formula & symmetry & theory & remark & net magnetization [μ_B/atom] \\
\hline
GdMoC$_2$ & Pnma, no. 62 & DFT-r2SCAN & the magnetic order is undecided & 0.00 \\